Simulation summary

H-transfer step from adsorbed BHCl2 to the Ni(111) surface, BHCl2* → BCl2* + H* by r2SCAN+rVV10//rev-vdW-DF2 (remark: the same calculation in rev-vdW-DF2 missed its lab check) -> E_a from the adsorbed reactant 0.31 eV, E_TS relative to the gas-phase reactant -1.61 eV
formation of [NbOF2(OH)3]²⁻(aq) and H⁺(aq) from [NbOF2(OH)2(H2O)]⁻(aq) by DLPNO-CCSD(T)/CBS//B3LYP-D4 plus ωB97M-V/SMD solvation with no outer waters and a literature proton hydration energy (remark: the same calculation in ωB97M-V/SMD missed its lab check; the method's mean absolute error on like measurements is 4.4 log units) -> pK_a at 25 °C 13.7
CH2C(O)CHC(CH2)O(ads) → CH2C(O)CHC(CH)O(ads) + H(ads) on Rh(111) at a N precoverage of 4.0 nm⁻², 1.01 nm² cell by r2SCAN+rVV10//rev-vdW-DF2 (remark: the same calculation in rev-vdW-DF2 missed its lab check on clean surfaces' barriers; the slab's lower magnetic state isn't used) -> E_a from the adsorbed reactant 1.38 eV, reverse reaction barrier with respect to separately adsorbed products 0.40 eV, transition-state destabilization relative to the clean surface, both energies referenced to the gas (positive = less stable) 0.44 eV
post-reaction complex of the ligand exchange MoO2F2 + AlCl3 → MoO2ClF + AlCl2F in the gas phase, singlet by ωB97X-D3(BJ) -> r_Al–F (bond formed during the reaction) 1.73 angstrom, Al–F Mayer BO (bond made in the reaction) 0.78
GaN, B(Ga)-V(Ga) associate, charge 0, spin 3/2, about C1 symmetry, nucleus: Ga with 4 N at 1.92 to 2.00 Å, 2.0 Å from the atom with the most spin by DD-PBE0 on HSE06 geometries (remark: the isotropic part lacks core polarization) -> A_iso(⁶⁹Ga) -30.2 MHz, anisotropic part (A∥ − a_iso)/2 of the ⁶⁹Ga hyperfine interaction 1.02 MHz
the gas-phase dissociation MgH(NH2) → MgH + NH2 by B2GP-PLYP-D3(BJ)//ωB97X-D3(BJ) (remark: not checked against measurements) -> energy required to break the bond at T = 0 K 3.58 eV
Σ43 (761)[-111] symmetric tilt grain boundary in bcc Mo by RPBE (remark: not checked against measurements) -> ideal work of separation 4.01 J m-2
hydroxylated monoclinic ZrO2(-111), with 4.5 bridging OH per nm², reaction O-H* + Ru(tmm)(CO)3 → O-Ru(CO)3(tmm·H)* (Ru(tmm)(CO)3 = tricarbonyl(trimethylenemethane)ruthenium) at a full inhibitor layer of 3-hexyne (bound by hexyne + H* → C6H11*; 3.0 per nm²), 1.33 nm² cell by ωB97M-V//r2SCAN+rVV10 (remark: not checked against measurements) -> energy of the adsorbed products relative to the separated reactants 2.47 eV
β-Si3N4(0001) surface with 6.0 OH groups and 6.0 NH groups per nm², etch step (*N)SiF3 + HF(g) → *NH + SiF4(g) (HF breaking the last Si-N back bond; once the site has reacted with 2 HF), 1.50 nm² cell by r2SCAN+rVV10 (remark: one edge is a state of the slab's back; the reference surface relaxed to a lower form; the surface is metastable, as it has a lower form) -> slab HOMO energy vs. vacuum before the reaction step -6.73 eV, LUMO level of the slab before the etch step (E_vac = 0) -2.12 eV, highest occupied energy level of the slab relative to vacuum after the reaction step and removal of any gaseous product -6.42 eV, E_LUMO − E_vac of the slab (after the step, any gaseous product desorbed) -1.78 eV
gaseous Mo(SiH2Cl)Cl3 by r2SCAN-D4//ωB97X-D3(BJ) (remark: the singlet is spin-contaminated, so the true gap may be twice this) -> ΔE_ST (singlet minus triplet) 37.8 kJ mol⁻¹
H-covered Si(001)-2×1, with one Ga atom just under the site, reaction H* + H* → H2(g) (recombinative desorption) at the two atoms of one dimer (Si-H and Si-H), 2.36 nm² cell by transition-state theory on r2SCAN+rVV10 (remark: this method missed its lab check on barriers) -> log10 of the rate coefficient for crossing the barrier, in s⁻¹, at 400 °C -1.3, log10 of the rate coefficient for crossing the barrier, in s⁻¹, at 600 °C 2.0, log10 of the rate coefficient for crossing the barrier, in s⁻¹, at 800 °C 4.1, log10 of the rate coefficient for crossing the barrier, in s⁻¹, at 1000 °C 5.6
the reaction Ru(dmpd)* + O* → Ru* + CH3C(CH2)CHC(CH3)CH2O* on Ru(0001), dmpd: 2,4-dimethylpentadienyl by r2SCAN+rVV10//rev-vdW-DF2 (remark: this method puts whole depositions too far uphill) -> reaction energy at infinite separation of the adsorbed species 0.89 eV
Al3Zr in I4/mmm, randomly placed interstitial O atoms, D023 structure, 12.0 per 100 lattice sites by PBEsol -> rms displacement u_rms of atoms from their lattice sites 0.13 angstrom, largest principal strain against the perfect crystal at equal volume (in any cell, uncertain by up to 2 points) 2.4 %, average number of Al neighbors per interstitial atom 3, average number of Zr neighbors per interstitial atom 0.9
a free-standing (101) film of 8 cation layers cut from polar orthorhombic (Pca21) HfO2, polar axis c, with 2 × (O replaced by 2 F) on each face per 36 Å² cell by one-shot HSE06 on r2SCAN+rVV10 orbitals and geometries (remark: this method missed its lab check; it may have no barrier to the lower form; only metastable; the k-mesh can miss a band edge) -> ionisation energy from the bulk band edge (polarisation's positive face) 9.13 eV, ionization energy from the bulk VBM at the negative polar surface 10.77 eV
isolated Mo adatom on Ta(110) under 1.5% biaxial compressive strain by RPBE (remark: the same calculation in r2SCAN+rVV10 missed its lab check on metal adatoms) -> E_ad, free-atom reference (negative for exothermic adsorption) -4.712 eV
water-solvated [RuF4(H2O)2] complex, octahedral, triplet by B3LYP-D4/C-PCM with no outer waters -> minimum ruthenium-to-fluorine bond distance 1.881 angstrom, max. Ru-F bond distance 1.919 angstrom, r(Ru–O_water) 2.069 angstrom
initially bare AlN(10-10), after adsorbing 6.5 HCl per nm², reaction HCl(g) → HCl(surface, split or whole), 0.93 nm² cell by rev-vdW-DF2//r2SCAN+rVV10 (remark: not checked against measurements) -> integral reaction energy at this coverage, averaged from zero coverage -3.01 eV, mean energy of reaction for raising the coverage from 4.3 per nm² to this value -2.39 eV
pristine (0001) facet of h-La2O3, reaction La(OCH3)3* + 3 H* (on O) → La vacancy holding 3 H + La(OCH3)3(g) at a top La atom (originally bonded to 6 O), 1.20 nm² cell by r2SCAN+rVV10 (remark: not checked against measurements) -> energy to desorb the etch product 4.81 eV
gaseous MoO3, name: molybdenum trioxide by binary-encounter-Bethe (BEB) theory on Hartree-Fock orbitals with an ωB97M-V threshold (remark: not checked against measurements; Hartree-Fock's electronic state may differ from DFT's) -> total ionisation cross section σ_ion for 12 eV electrons 0.0303 Å², total ionisation cross section σ_ion for 15 eV electrons 0.455 Å², total ionisation cross section σ_ion for 20 eV electrons 1.89 Å², total ionisation cross section σ_ion for 30 eV electrons 4.31 Å², total ionisation cross section σ_ion for 50 eV electrons 6.63 Å², total ionisation cross section σ_ion for 70 eV electrons 7.49 Å²
bare Si(100), with buckled dimers (p(2×2)), C atom (bonded to 3 H and Al; one of 2 alike) of intact adsorbed AlMe2(OiPr), coverage 0.85 per nm² by r2SCAN on r2SCAN+rVV10 geometries (remark: at best metastable, as a reacted form is lower) -> initial-state Bader charge of C (no core hole) -0.71 e, Bader charge on C in the core-hole state, including the charge of the hole -1.36 e, ΔN_Bader of the adsorbate (core-hole state minus ground state, overestimates charge transfer) 0.18
clean β-Ga2O3(010) surface, reaction Ga(acnac)3* + 3 H* (on O) → Ga vacancy holding 3 H + Ga(acnac)3(g) (acnac = 4-iminopent-2-en-2-olate) at a top Ga atom (originally bonded to 3 O), 1.37 nm² cell by ωB97M-V//r2SCAN+rVV10 (remark: not checked against measurements; a state may be metastable; crowded by its periodic images; the surface is metastable, as it has a lower form) -> energy to desorb the etch product 3.73 eV
4H-SiC, B(C)-O(i) associate, in its lowest form at each charge by HSE06 (remark: not checked against measurements) -> defect level E(+2/+1) − E_v, hydrostatic strain with ΔV/V₀ = -1.5% 0.043 eV, defect level E(+2/+1) − E_v, hydrostatic strain with ΔV/V₀ = +1.5% 0.021 eV, defect level E(+2/+1) − E_v, (001) biaxial strain of -2% 0.021 eV
the gas-phase dissociative electron attachment e⁻ + IrO3 → IrO2⁻ + O by B2GP-PLYP-D3(BJ)//ωB97X-D3(BJ) (remark: not checked against measurements; spin-contaminated) -> reaction threshold energy from thermochemistry at 0 K 0.18 eV
SiH2Cl2 adsorbed at the bare TiN(111) surface terminated by Ti atoms, coverage 1.08 per nm², intact by r2SCAN+rVV10 (remark: the slab's magnetism is unchecked; the slab's magnetism is probably much exaggerated; at best metastable, as a reacted form is lower in r2SCAN+rVV10) -> d_min(Si_ads-Ti_surf) 2.47 angstrom, d_min(Cl_ads-Ti_surf) 2.45 angstrom, d_min(H_ads-Ti_surf) 1.84 angstrom, maximum adsorption-induced Si–Cl bond length change 0.311 angstrom, maximum adsorption-induced Si–H bond length change 0.220 angstrom
wurtzite GaN(0001) capacitor with short-circuited Ir(111) electrodes, 8 cation planes thick, fcc Ir strained to fit the film, abrupt single-domain model by PBEsol on r2SCAN+rVV10 geometries (remark: not checked against measurements) -> out-of-plane electric field in the film (negative when opposite to the polarization) 2.9 MV/cm
amorphous In-Ga-Zn-O (In:Ga:Zn = 10:1:1), O atom (bonded to 4 In at 2.17 to 2.28 Å), defect-free, quenched sample 1 by HSE06 on r2SCAN geometries (remark: such values missed their lab check; a learned potential made the glass) -> ¹⁷O quadrupole coupling constant (C_Q) -1.43 MHz
ZnO, N(O)-N(O) associate, charge -1, spin 1/2, about Cs symmetry, nucleus: Zn with 1 N at 1.93 Å and 3 O at 2.00 to 2.01 Å, 1.93 Å from the atom with the most spin, mean of 2 alike by HSE06 -> zinc-67 nuclear quadrupole coupling constant (NQCC) -20.6 MHz, EFG asymmetry parameter η 0.23, N↑ − N↓ in the atom's Voronoi cell 0.003 electrons, PAW-sphere s spin population of the atom -0.004 electrons, p-projected spin magnetization within the atom's PAW sphere -0.003 electrons, integrated d spin density inside the atomic PAW sphere 0.009 electrons
the gas-phase oxidative addition Ir(C2H4)Cp + CH3CH2I → Ir(C2H4)(C2H5)CpI by r2SCAN-D4//ωB97X-D3(BJ) (remark: the same calculation in ωB97M-V missed its lab check on transition metals' reaction enthalpies) -> heat of reaction ΔH at 298 K -203.1 kJ mol⁻¹
Sn2Al2Ba3 in Immm, r2SCAN structure, axes a < b < c by LAK + Boltzmann transport with a constant relaxation time (remark: the same calculation in r2SCAN missed its lab check on Hall coefficients for a constant mean free path; the mean Hall coefficient's sign depends on the scattering that is assumed; so anisotropic that a polycrystal's value can lie far from the mean) -> initial slope dρ_H/dB of the ordinary Hall resistivity for B ∥ a at 295 K (negative if electron-like) 32.1 ×10⁻¹⁰ m³/C, ordinary low-field Hall coefficient R_H for B ∥ b at 295 K (negative for electrons) -14.8 ×10⁻¹⁰ m³/C, ordinary Hall coefficient R_0 in the low-field limit (T = 295 K, H ∥ c, negative for electrons) 8.65 ×10⁻¹⁰ m³/C, low-field ordinary Hall constant at 295 K, averaged over field directions (positive if hole-like) 8.66 ×10⁻¹⁰ m³/C
the gas-phase dissociative electron attachment e⁻ + Mo(NtBu) → Mo + NtBu⁻ by B2GP-PLYP-D3(BJ)//ωB97X-D3(BJ) (remark: not checked against measurements; a ground state's spin is unsure; spin-contaminated) -> reaction threshold energy from thermochemistry at 0 K 3.49 eV
dissociation of adsorbed SiH2Cl into SiH2* and Cl* on Si-terminated Mo3Si(110) by rev-vdW-DF2 (remark: this method missed its lab check) -> E_a from the adsorbed reactant 0.12 eV
CoSi2(111) (bare, Si-Co-Si termination), surface Si atom (bonded to 4 Co; 2.9 Å below the surface's top heavy atom; one of 9 alike) by r2SCAN+rVV10 -> minimum bond distance r_min(Si–Co) 2.30 angstrom, maximum Si–Co bond length 2.31 angstrom